Calculated properties

Task: estimate the r2SCAN meta-GGA result for ordered Ga0.5Al0.5Sb [I-42d, no. 122].
Answer: hole mass (harmonic mean over directions) 0.139 m_e and highest zone-centre vibration of the computed cell 318.0 cm⁻¹

Task: estimate the r2SCAN meta-GGA result for Ba2LaTaO6 [C2/m, no. 12] (-1% biaxial strain in the (001) plane).
Answer: lattice constant a 10.43 Å, lattice constant b 6.033 Å, lattice constant c 6.187 Å, density 7.153 g/cm³, mean distance to the nearest neighbour 2.181 Å and shortest distance from O to its first shell of neighbours 1.998 Å

Q: What does HSE06 hybrid DFT give for MgZn5GeO8 [Immm, no. 71] (remark: doubtful: it includes the strain energy of another functional's geometry)?
A: The energy of mixing from Mg6GeO8 and Zn6GeO8 in the Fm-3m structure is -0.826 meV/atom.

Task: estimate the AM05 result for Na6In2As3P [Cm, no. 8] (remark: doubtful: it includes the strain energy of another functional's geometry).
Answer: formation energy -0.36 eV/atom

Q: What does r2SCAN meta-GGA give for AlB2-type VB2 (+3% shear strain between [0001] and [1-100])?
A: The density of states within about 0.2 eV of the Fermi level is 0.383 states/eV per atom, the mean Fermi velocity is 5.097 10⁵ m/s, the energy relative to the unstrained cell is 5.005 meV/atom and the shear stress is 6.984 GPa.

Q: What does MACE-MPA-0 (machine-learned potential) give for Mn2CoSn [F-43m, no. 216] (+2.4% uniaxial strain along [111], other dimensions held) (remark: without LO-TO splitting)?
A: The highest zone-center phonon frequency is 200 cm-1.

Q: What does PET-MAD-S 1.6 (machine-learned potential) give for PdIn [Pm-3m] (-1% biaxial strain in the (111) plane)?
A: The lowest optical phonon at the zone centre (negative if imaginary) is 127.5 cm⁻¹.

Task: estimate the rVV10 result for SnHfSSe3 [P3m1].
Answer: calculated band gap 0.28 eV

Q: What does evGW@r2SCAN give for orthorhombic BaPbO3 (remark: doubtful)?
A: The calculated band gap is 0.91 eV.

Task: estimate the DFT (PBEsol) result for Ca3BPO3 [P63/mmc].
Answer: elastic constant C33 101.9 GPa, elastic constant C44 36.13 GPa, Poisson's ratio (Hill average) 0.228, longitudinal speed of sound in a polycrystal 6.985 km/s, transverse speed of sound in a polycrystal 4.145 km/s and elastic Debye temperature 541.3 K

Q: What does DFT (PBEsol) give for NaCuC2 [P4/mmm] (remark: without LO-TO splitting)?
A: The highest zone-center phonon frequency is 1969 cm-1.

Task: estimate the DFT-LDA result for RbBa2TaO5 [Immm] (+1.6% biaxial strain in the (010) plane).
Answer: calculated smallest direct gap 3.059 eV

Q: What does r2SCAN meta-GGA give for SrCa3Pb6Ga2 [R3m]?
A: The volume is 29.9 Å³/atom.

Q: What does DFT-LDA give for alpha-SnS (remark: doubtful: it relaxed to a cell whose proportions differ from the given one's by over 8%)?
A: The lowest optical phonon at the zone centre (negative if imaginary) is 38.41 cm⁻¹.

Q: What does PBEsol+D3(BJ) give for Zn3SiGe2P6 [C2, no. 5]?
A: The calculated smallest direct gap is 0.434 eV.

Q: What does vdW-DF3-opt2 give for CaHOF [R3m] (+1.6% biaxial strain in the (0001) plane) (remark: without LO-TO splitting)?
A: The highest zone-center phonon frequency is 3477 cm-1.